Computed values

r²SCAN+rVV10 with HSE06 band edges gives a Ca atom occupying a Mg lattice site (CaMg) in ordered Mg0.5Zn0.5Se (P-4m2) (an ordered alloy, with the pure elements as reservoirs) (remark: not checked against measurements) a formation energy (E_F = E_g/2) of -0.62 eV and a ground-state defect charge for E_F − E_V = E_g/2 of 0.00 e.
rev-vdW-DF2 with HSE06 band edges predicts that a Ce atom occupying a Hf lattice site (CeHf) in hafnon (HfSiO4) (with the pure elements as reservoirs) (remark: not checked against measurements) has a formation energy (E_F = E_g/2) of 1.33 eV and a ground-state defect charge for E_F − E_V = E_g/2 of 0.00 e.
HSE06 predicts that the C interstitial (C_{i}) in ordered In0.25Al0.75As (P-43m) (an ordered alloy, with the pure elements as reservoirs) (remark: a lower state may be missing; not checked against measurements) has a formation energy (E_F = E_g/2) of 4.53 eV, a ground-state defect charge for E_F − E_V = E_g/2 of 0.00 e, a formation energy at the VBM for charge state +1 of 3.64 eV, a formation energy at the VBM for charge state 0 of 4.53 eV, a formation energy at the VBM for charge state -1 of 5.91 eV and a formation energy at the VBM for charge state -2 of 7.92 eV.
r²SCAN with HSE06 band edges predicts that the Co interstitial (Co_{i}) in cubic CeO2 (with the pure elements as reservoirs) (remark: a lower state may be missing; not checked against measurements) has a formation energy (E_F = E_g/2) of 0.47 eV and a ground-state defect charge for E_F − E_V = E_g/2 of 2 e.
r²SCAN+rVV10 with HSE06 band edges gives a K atom occupying a Ge lattice site (KGe) in ordered GeSe0.75S0.25 (P-1) (an ordered alloy, on the 2i site with 1 S + 2 Se neighbours at a mean 2.53 Å, with the pure elements as reservoirs) (remark: not checked against measurements) a formation energy (E_F = E_g/2) of -2.02 eV and a ground-state defect charge for E_F − E_V = E_g/2 of -1 e.
r²SCAN with HSE06 band edges predicts that a Gd atom occupying an Al lattice site (GdAl) in ordered AlSb0.125As0.875 (F-43m) (an ordered alloy, on the 16e site with 4 As neighbours at a mean 2.48 Å, with the pure elements as reservoirs) (remark: the guest's 4f shell is frozen; not checked against measurements) has a formation energy (E_F = E_g/2) of -0.49 eV and a ground-state defect charge for E_F − E_V = E_g/2 of 0.00 e.
HSE06 gives a P atom occupying a S lattice site (PS) in sphalerite (ZnS) (with the pure elements as reservoirs) (remark: not checked against measurements) a formation energy (E_F = E_g/2) of 2.12 eV, a ground-state defect charge for E_F − E_V = E_g/2 of -1 e, a formation energy at the VBM for charge state 0 of 2.83 eV and a formation energy at the VBM for charge state -1 of 3.81 eV.
r²SCAN+rVV10 with HSE06 band edges predicts that a Cd atom occupying a Sb lattice site (CdSb) in antimonselite (Sb2Se3) (on the 4c site with 6 Se neighbours at a mean 2.95 Å, with the pure elements as reservoirs) (remark: not checked against measurements) has a formation energy (E_F = E_g/2) of -0.40 eV and a ground-state defect charge for E_F − E_V = E_g/2 of -1 e.
r²SCAN+rVV10 with HSE06 band edges predicts that a Ca atom occupying a Cd lattice site (CaCd) in CdTe (with the pure elements as reservoirs) (remark: not checked against measurements) has a formation energy (E_F = E_g/2) of -1.87 eV and a ground-state defect charge for E_F − E_V = E_g/2 of 0.00 e.
r²SCAN with HSE06 band edges gives interstitial Ru in WO3 (P21/c) (with the pure elements as reservoirs) (remark: a lower state may be missing; an unsure finite-size correction; not checked against measurements) a formation energy (E_F = E_g/2) of -2.08 eV and a ground-state defect charge for E_F − E_V = E_g/2 of 5 e.
rev-vdW-DF2 with HSE06 band edges gives interstitial Mn in alpha-AlF3 (R-3c) (with the pure elements as reservoirs) (remark: a lower state may be missing; an unsure finite-size correction; not checked against measurements) a formation energy (E_F = E_g/2) of 1.68 eV and a ground-state defect charge for E_F − E_V = E_g/2 of 2 e.
r²SCAN+rVV10 with HSE06 band edges predicts that the Fe interstitial (Fe_{i}) in galena (PbS) (Fm-3m) (with the pure elements as reservoirs) (remark: a lower state may be missing; not checked against measurements) has a formation energy (E_F = E_g/2) of 1.47 eV and a ground-state defect charge for E_F − E_V = E_g/2 of 2 e.
r²SCAN with HSE06 band edges predicts that a Fe atom occupying a Li lattice site (FeLi) in ferroelectric LiNbO3 (R3c) (with the pure elements as reservoirs) (remark: not checked against measurements) has a formation energy (E_F = E_g/2) of 0.56 eV and a ground-state defect charge for E_F − E_V = E_g/2 of 2 e.
r²SCAN with HSE06 band edges gives an Y atom occupying an In lattice site (YIn) in ordered In0.5Al0.5P (P-4m2) (with the pure elements as reservoirs) (remark: not checked against measurements) a formation energy (E_F = E_g/2) of -1.12 eV and a ground-state defect charge for E_F − E_V = E_g/2 of 0.00 e.
r²SCAN with HSE06 band edges predicts that an Au atom occupying a Mg lattice site (AuMg) in rutile MgF2 (P42/mnm) (with the pure elements as reservoirs) (remark: not checked against measurements) has a formation energy (E_F = E_g/2) of 9.75 eV and a ground-state defect charge for E_F − E_V = E_g/2 of 0.00 e.
r²SCAN+rVV10 with HSE06 band edges gives an Ir atom occupying a Ge lattice site (IrGe) in cristobalite-like GeSe2 (I-42d) (with the pure elements as reservoirs) (remark: not checked against measurements) a formation energy (E_F = E_g/2) of 1.94 eV and a ground-state defect charge for E_F − E_V = E_g/2 of 0.00 e.
HSE06 predicts that a Mg atom occupying a Ga lattice site (MgGa) in ordered Ga0.25Al0.75P (P-43m) (an ordered alloy, with the pure elements as reservoirs) (remark: not checked against measurements) has a formation energy (E_F = E_g/2) of 0.35 eV, a ground-state defect charge for E_F − E_V = E_g/2 of -1 e and a formation energy at the VBM for charge state -1 of 1.50 eV.
HSE06 predicts that Be on Bi's site in rhombohedral Bi2Se3 (R-3m) (with the pure elements as reservoirs) (remark: not checked against measurements) has a formation energy (E_F = E_g/2) of 0.08 eV, a ground-state defect charge for E_F − E_V = E_g/2 of -1 e, a formation energy at the VBM for charge state +1 of 0.22 eV and a formation energy at the VBM for charge state -1 of 0.50 eV.
rev-vdW-DF2 with HSE06 band edges gives the Ar interstitial (Ar_{i}) in ordered InAs0.25P0.75 (P-43m) (an ordered alloy, with the pure elements as reservoirs) (remark: a lower state may be missing; not checked against measurements) a formation energy (E_F = E_g/2) of 3.42 eV and a ground-state defect charge for E_F − E_V = E_g/2 of 0.00 e.
HSE06 gives the Pt interstitial (Pt_{i}) in ordered Hf0.5Zr0.5O2 (Cmmm) (with the pure elements as reservoirs) (remark: a lower state may be missing; a hybrid suits this metal reservoir poorly; not checked against measurements) a formation energy (E_F = E_g/2) of 4.06 eV, a ground-state defect charge for E_F − E_V = E_g/2 of 2 e, a formation energy at the VBM for charge state +4 of -5.37 eV, a formation energy at the VBM for charge state +2 of -1.30 eV, a formation energy at the VBM for charge state 0 of 4.61 eV and a formation energy at the VBM for charge state -2 of 13.10 eV.
HSE06 predicts that interstitial Au in wurtzite BeO (P63mc) (with the pure elements as reservoirs) (remark: a lower state may be missing; not checked against measurements) has a formation energy (E_F = E_g/2) of 12.38 eV, a ground-state defect charge for E_F − E_V = E_g/2 of 1 e, a formation energy at the VBM for charge state +4 of 4.99 eV, a formation energy at the VBM for charge state +3 of 5.02 eV, a formation energy at the VBM for charge state +2 of 5.88 eV and a formation energy at the VBM for charge state +1 of 7.60 eV.
r²SCAN with HSE06 band edges predicts that an Er atom occupying an Y lattice site (ErY) in rhombohedral YOF (with the pure elements as reservoirs) (remark: the guest's 4f shell is frozen; not checked against measurements) has a formation energy (E_F = E_g/2) of 0.15 eV and a ground-state defect charge for E_F − E_V = E_g/2 of 0.00 e.
rev-vdW-DF2 with HSE06 band edges predicts that a Bi atom occupying a Li lattice site (BiLi) in ferroelectric LiTaO3 (R3c) (with the pure elements as reservoirs) (remark: not checked against measurements) has a formation energy (E_F = E_g/2) of 2.93 eV and a ground-state defect charge for E_F − E_V = E_g/2 of 2 e.
r²SCAN+rVV10 with HSE06 band edges predicts that a Hf atom occupying a Cd lattice site (HfCd) in ordered Mg0.75Cd0.25Te (P-43m) (an ordered alloy, with the pure elements as reservoirs) (remark: not checked against measurements) has a formation energy (E_F = E_g/2) of 0.99 eV and a ground-state defect charge for E_F − E_V = E_g/2 of 2 e.
r²SCAN+rVV10 with HSE06 band edges gives a F atom occupying a Te lattice site (FTe) in Bi3SbTe6 (R-3m) (an ordered alloy, on the 3a site with 6 Bi neighbours at a mean 3.26 Å, with the pure elements as reservoirs) (remark: not checked against measurements) a formation energy (E_F = E_g/2) of -1.96 eV and a ground-state defect charge for E_F − E_V = E_g/2 of 1 e.
HSE06 gives a Ba atom occupying a Ta lattice site (BaTa) in Aurivillius-phase SrBi2Ta2O9 (Cmc21) (with the pure elements as reservoirs) (remark: a hybrid suits this metal reservoir poorly; not checked against measurements) a formation energy (E_F = E_g/2) of 7.55 eV, a ground-state defect charge for E_F − E_V = E_g/2 of -3 e, a formation energy at the VBM for charge state +1 of 7.05 eV, a formation energy at the VBM for charge state -1 of 9.45 eV and a formation energy at the VBM for charge state -3 of 13.18 eV.
r²SCAN with HSE06 band edges gives the Ta interstitial (Ta_{i}) in normal spinel MgAl2O4 (with the pure elements as reservoirs) (remark: a lower state may be missing; an unsure finite-size correction; not checked against measurements) a formation energy (E_F = E_g/2) of 6.10 eV and a ground-state defect charge for E_F − E_V = E_g/2 of 4 e.
HSE06 predicts that the W interstitial (W_{i}) in α-MoO3 (with the pure elements as reservoirs) (remark: a lower state may be missing; a hybrid suits this metal reservoir poorly; not checked against measurements) has a formation energy (E_F = E_g/2) of -3.66 eV, a ground-state defect charge for E_F − E_V = E_g/2 of 5 e, a formation energy at the VBM for charge state +5 of -12.46 eV, a formation energy at the VBM for charge state +3 of -8.80 eV, a formation energy at the VBM for charge state +2 of -6.28 eV and a formation energy at the VBM for charge state +1 of -3.57 eV.
r²SCAN with HSE06 band edges predicts that a Sb atom occupying a Ga lattice site (SbGa) in ordered Ga0.75Al0.25P (P-43m) (an ordered alloy, with the pure elements as reservoirs) (remark: not checked against measurements) has a formation energy (E_F = E_g/2) of 2.98 eV and a ground-state defect charge for E_F − E_V = E_g/2 of 1 e.
HSE06 predicts that a H atom occupying an O lattice site (HO) in C-type La2O3 (with the pure elements as reservoirs) (remark: a lower state may be missing; not checked against measurements) has a formation energy (E_F = E_g/2) of 3.44 eV, a ground-state defect charge for E_F − E_V = E_g/2 of 1 e and a formation energy at the VBM for charge state +1 of 0.96 eV.
r²SCAN+rVV10 with HSE06 band edges predicts that an Y atom occupying a Pb lattice site (YPb) in rocksalt PbSe (with the pure elements as reservoirs) (remark: not checked against measurements) has a formation energy (E_F = E_g/2) of -3.79 eV and a ground-state defect charge for E_F − E_V = E_g/2 of 1 e.
HSE06 gives Ca on Hf's site in 1T-HfS2 (P-3m1) (with the pure elements as reservoirs) (remark: a hybrid suits this metal reservoir poorly; not checked against measurements) a formation energy (E_F = E_g/2) of 2.49 eV, a ground-state defect charge for E_F − E_V = E_g/2 of -2 e, a formation energy at the VBM for charge state 0 of 3.93 eV and a formation energy at the VBM for charge state -2 of 4.36 eV.